DFT results

interstitial Nb in amorphous TaC, initial guess: largest voids, structure relaxed, mean across sites by PBEsol on r2SCAN geometries (remark: the same calculation in r2SCAN missed its lab check; a learned potential made the glass; an estimate, as the glass settled further at some sites; the glass settled further at some sites; other atoms move most in some hops; single hops understate the barrier to diffusion) → E_sol at the saddle point of the easiest hop, referenced to bulk Nb 0.46 eV